Simulation summary

compound	symmetry	functional	remark	ΔH_mix relative to CsPbCl₃ (Pm3̄m) and CsPbBr₃ (Pm3̄m) [meV atom⁻¹]
CsPbBrCl2	P4/mmm	r2SCAN+D3(BJ)	doubtful: the cell and its end members may not have kept one structure	1.801